When a Rh substitutional on Ta (RhTa) in 2H-tantalum(IV) sulfide (#194) (1 of 8 replaced) is calculated with HSE06+D3(BJ) (remark: doubtful: the cells may differ in a second way, such as a distortion that only some of them made, so their differences needn't come from the stated change), the electronic density of states near the Fermi level (within about 0.4 eV) is 0.252 states/eV per atom. We ran HSE12s on the (110) facet of Mg<sub>3</sub>La<sub>4</sub>Ge (#123) (d<sub>slab</sub> = 5.6 Å) (remark: doubtful: it includes the strain energy of another functional's geometry) and found that its surface energy γ is 0.84 J/m². We ran GGA-PBEsol on MgCdHg3S5 (R3m) and found that its formation energy per atom is -0.53 eV/atom. When the (100) surface of Be2Pr2GeO7 (P-421m) (3.8 Å film) is calculated with HSE (remark: not the ground state), the ionization potential is 5.75 eV. When the (110) facet of YRhPdZn (#216) (d<sub>slab</sub> = 4.5 Å) is calculated with GGA-PBEsol, the electronic density of states near the Fermi level (within about 0.2 eV) is 0.429 states/eV per atom. When a 2D sheet of WMoSeTe<sub>3</sub> (#31) (2 layers thick) is calculated with LDA (remark: doubtful), the EA is 4.42 eV. We ran r²SCAN on a Mn substitutional on Sn (MnSn) in strontium orthostannate (#138) (1 of 4 replaced) and found that its net spin magnetisation per cell is 3 μ_B and its largest on-site spin moment is 2.769 μ_B. When the (110) facet of Sr<sub>4</sub>ZnIn<sub>3</sub> (#123) (d<sub>slab</sub> = 8.3 Å) is calculated with SOGGA, the work function is 3.05 eV. We ran HISS on a Li substitutional on Al (LiAl) (site 2 of 3) in MoAl<sub>5</sub> (#182) (2.5% Li doping) and found that its electronic density of states near the Fermi level (within about 0.4 eV) is 0.132 states/eV per atom. We ran r²SCAN on the (101) facet of NbV<sub>5</sub>W<sub>4</sub> (#123) (d<sub>slab</sub> = 12.0 Å) and found that its electronic density of states near the Fermi level (within about 0.2 eV) is 0.890 states/eV per atom. We ran HSE on the (11-20) facet of Rb<sub>5</sub>AgAs<sub>2</sub> (#166) (d<sub>slab</sub> = 8.9 Å) and found that its calculated VBM–CBM gap is 0.25 eV. When a neutral N interstitial in Zr6RhAs2 (P31m) (27-atom cell) is calculated with optB88-vdW, the electronic density of states near the Fermi level (within about 0.4 eV) is 0.702 states/eV per atom. When a film with its surfaces parallel to the (101) planes of Pt<sub>4</sub>Ag (~10 Å thick ({531} of the parent cubic lattice)) is calculated with BEEF-vdW, the electronic density of states near the Fermi level (within about 0.2 eV) is 1.533 states/eV per atom. When Ag<sub>3</sub>AuHg<sub>4</sub>S<sub>4</sub> (#2) is calculated with GGA-PBEsol (remark: doubtful: it relaxed to a cell whose proportions differ from the given one's by over 8%), the atomic volume is 22.9 Å³/atom. We ran PBEsol+DMFT on a Co substitutional on Hf (CoHf) in hafnium trisulfide (#11) (1 of 8 replaced) and found that its largest paramagnetic-state d-shell local moment at long times is 1.325 μ_B and its maximum instantaneous local moment of a d shell is 1.803 μ_B. We ran HSE on the (010) surface of AgCdInSe3 (Cm) (4.3 Å film) and found that its surface energy γ is 0.23 J/m². When the (001) facet of RhTaO<sub>4</sub> (#13) (d<sub>slab</sub> = 10.2 Å) is calculated with HSE, the calculated VBM–CBM gap is 1.94 eV. When a neutral Al-on-Zn antisite in Zn2In3AlO8 (R-3m) (28-atom cell) is calculated with BEEF-vdW, the calculated largest eigenvalue gap in the neighborhood of the Fermi level is 1.769 eV and the calculated gap between the highest occupied and lowest unoccupied levels is 0.000 eV. When Sc<sub>4</sub>PdGa<sub>3</sub> (#123) is calculated with r²SCAN, the electronic density of states near the Fermi level (within about 0.2 eV) is 0.389 states/eV per atom. When TaNbSn (I4mm) is calculated with GGA-PBEsol, the electronic density of states near the Fermi level (within about 0.2 eV) is 0.482 states/eV per atom and the mean Fermi velocity ⟨v<sub>F</sub>⟩ is 4.593 10⁵ m/s. When Zr substituting for V in Ca3V2O8 (C2/m) (1 in 8) is calculated with DD-RSH-CAM, the calculated gap between the highest occupied and lowest unoccupied levels is 4.168 eV, the net spin magnetisation per cell is 1 μ_B and the largest on-site spin moment is 0.843 μ_B. When In6Al7 (R-3m) is calculated with PET-MAD-S 1.6 (machine-learned potential), the compression modulus is 57 GPa. We ran r²SCAN on V5RhPt4 (P4/mmm) and found that its electronic density of states near the Fermi level (within about 0.2 eV) is 0.710 states/eV per atom. We ran AM05 on W substituting for Ta in Ta2CoAl3 (R-3m) (1 in 8) and found that its electronic density of states near the Fermi level (within about 0.4 eV) is 0.711 states/eV per atom.